GaAlSb2 in P-4m2, palladium on the aluminum site, ordered alloy
functional: DD-RSH-CAM
remark: this charge state isn't settled
minimum Pd–Sb interatomic distance in charge state +1: 2.56 Å
distance of the Pd atom from the lattice site, charge +1: 0.18 Å